Simulation summary

According to HSE12s, In2Te5 (space group I4/m, #87) has a lowest optical phonon at the zone centre (negative if imaginary) of 46.07 cm⁻¹. At the HSE06 hybrid DFT level, SrSn5 (space group P6/mmm, #191) (keeping the SrIn5 lattice) shows a lowest optical phonon at the zone centre (negative if imaginary) of -26.10 cm⁻¹. At the BEEF-vdW level, LiO2Cl (space group Cmcm, #63) (2 GPa) shows a lowest optical phonon at the zone centre (negative if imaginary) of 53.65 cm⁻¹. At the r2SCAN meta-GGA level, MnNiO2 (space group Cmmm, #65) (12 GPa) shows a lowest optical phonon at the zone centre (negative if imaginary) of 132.0 cm⁻¹. According to PET-MAD-S 1.6 (machine-learned potential), K5BrI4 (space group I4/mmm, #139) has a lowest optical phonon at the zone centre (negative if imaginary) of 20.50 cm⁻¹. According to MACE-MPA-0 (machine-learned potential), Li2HgSiS3Te (space group Cm, #8) has a lowest optical phonon at the zone centre (negative if imaginary) of 22.99 cm⁻¹. At the vdW-DF2 level, GaIn4As3Bi2 (space group R3m, #160) shows a lowest optical phonon at the zone centre (negative if imaginary) of 20.03 cm⁻¹. According to GFN1-xTB (tight binding), laitakarite (Bi4Se3) has a lowest optical phonon at the zone centre (negative if imaginary) of 26.73 cm⁻¹.